{"compound": "β-Si₃N₄ (0001) surface without adsorbates", "system": "surface Si atom (bonded to 3 N, and to Cl of the adsorbate; 0.3 Å below the adsorbate-free surface's top heavy atom) beside reacted SiH2Cl2 (split into ClH2Si (on N and Si) and Cl (on Si)), adsorbed at a surface density of 0.67 × 10¹⁴ per cm²", "method": "r²SCAN+rVV10", "remark": "the surface is metastable, as it has a lower form; other products may be lower", "shortest Si–N bond length [angstrom]": 1.61, "d_max(Si–N) [angstrom]": 1.77, "distance from surface Si to the bonded Cl atom of the adsorbate [angstrom]": 2.30}